Simulation summary

Q: What does r2SCAN+rVV10 give for Sb(0001) on top of WO2(111) (tugarinovite structure)?
A: The work of separation W_sep is 0.75 J m⁻², the Wad (capped at 2γ_metal) is 0.60 J m⁻², the Young's contact angle is 0 ° and the interfacial spacing d is 2.18 angstrom.

Task: estimate the r2SCAN+rVV10 with HSE06 band edges result for Fm-3m ZrO2(111) covered by P6_3/mmc Lu(0001) (remark: this method failed a lab check: a barrier's change between two metals on one substrate).
Answer: barrier height ΦBn 0.44 eV and barrier height ΦBp 4.56 eV

Q: What does r²SCAN give for Rh on InAlAs2(001)?
A: The interface energy per unit area is -0.39 J m⁻².

Q: What does r²SCAN give for Pd3Cu on amorphous ZrO2 (remark: a learned potential made the glass)?
A: The work function of the separated electrode is 4.788 eV and the W_sep (unrelaxed) is 1.335 J m⁻².

Q: What does r2SCAN+rVV10 give for the Imm2 SrSi6N8(100)/Pmn2_1 AgCd2GaS4(100) interface?
A: The work of separation W_sep is 1.76 J m⁻², the shortest film–substrate distance is 1.89 angstrom and the interface dipole (ID) is 0.16 eV.

Task: estimate the r²SCAN result for ErSi on AlN(0001).
Answer: interface energy per unit area 1.92 J m⁻²

Task: estimate the HSE result for In in place of Si at the interface of NiSi(212) on Si(001) (1.69×10¹⁴ per cm²) (remark: the contact is strongly strained; an idealized interface; the same calculation in r2SCAN failed its lab check).
Answer: energy on the substitutional site in the interior of Si relative to the main interface site 1.46 eV, ΔE (substituting for Si in Si atomic layer 3, relative to the main interface site) 0.82 eV, energy difference ΔE for Si-site substitution in the first Si atomic layer, measured from the main interface site 0.00 eV, energy to move the dopant from the main interface site to the Si site in the third atomic layer of NiSi 0.04 eV and site energy when replacing silicon in the interior of NiSi, with the main interface site taken as zero 0.81 eV

Task: estimate the r2SCAN+rVV10 with HSE06 band edges result for the Cmcm DyCl3(001)/P2_1/m HfS3(001) heterojunction (remark: 4f levels left out).
Answer: valence band offset Ev(film) − Ev(substrate) -2.01 eV and conduction band offset Ec(film) − Ec(substrate) 0.84 eV

Q: What does r2SCAN+rVV10 with HSE06 band edges give for the C2/c V2Se9(110)/F-43m BeTe(110) heterojunction?
A: The valence band offset Ev(film) − Ev(substrate) is -0.51 eV and the conduction band offset Ec(film) − Ec(substrate) is -1.36 eV.

Q: What does r2SCAN+rVV10 give for the P6_3/mmc La(0001)/P-4m2 HgCdTe2(112) [zincblende (110)] interface (remark: this method failed a lab check: work of separation)?
A: The work of separation W_sep is 1.81 J m⁻².

Q: What does r2SCAN+rVV10 with HSE06 band edges give for the Pnnm FeAs2(101)/Fd-3m Ge(110) heterojunction?
A: The valence band offset Ev(film) − Ev(substrate) is -0.62 eV and the conduction band offset Ec(film) − Ec(substrate) is 0.03 eV.

Experiment gives Ag on SiO2 (amorphous) a Schottky barrier for electrons of 4.1 eV (film, MOS capacitance-voltage).
Task: estimate the r2SCAN+rVV10 with HSE06 band edges result for Ag(001) on top of SiO2(110) (rutile structure).
Answer: barrier height ΦBn 3.20 eV

Q: What does r2SCAN+rVV10 give for Ta(110) on top of SiO2(0001) (quartz structure) (remark: this method failed its lab check)?
A: The work of separation W_sep is 0.28 J m⁻², the Wad (capped at 2γ_metal) is 0.28 J m⁻² and the Young's contact angle is 154 °.

Task: estimate the r2SCAN+rVV10 with HSE06 band edges result for the F-43m BP(110)/P-3m1 SrMg2N2(0001) heterojunction.
Answer: valence band offset Ev(film) − Ev(substrate) -0.67 eV and conduction band offset Ec(film) − Ec(substrate) -1.67 eV

Q: What does r²SCAN give for TiP/CdSe(0001)?
A: The interface energy per unit area is 0.37 J m⁻².

Task: estimate the r²SCAN result for a Zr3Co electrode on a-Al2O3 (remark: a learned potential made the glass).
Answer: work function of the separated electrode 3.347 eV and W_sep (unrelaxed) 3.533 J m⁻²